First-principles data

formula	space group	case	functional	remark	heat of solution without zero-point correction [eV]
Mo	Im-3m	B trapped at a vacancy, B next to 13 Mo, including the vacancy's formation, B taken from α-rhombohedral B	RPBE on rescaled r²SCAN geometries	not checked against measurements	1.95